Calculated properties

[SevenNet-0 (machine-learned potential)] tetragonal BiLa4Sb(100) (No. 107), 9.4 Å film: surface energy = 0.5 J/m2
[LDA] orthorhombic VZrP(001) (No. 62), 15.6 Å film (remark: doubtful: it includes the strain energy of another functional's geometry): surface energy = 2.8 J/m2
[MACE-MPA-0+D3(BJ) (machine-learned potential)] trigonal GaIn2P3(11-20) (No. 156), 8.1 Å film: surface energy = 0.8 J/m2
[optB88-vdW] tetragonal Ba2Te3(110) (No. 109), 4.7 Å film (remark: doubtful: it includes the strain energy of another functional's geometry): surface energy = 0.4 J/m2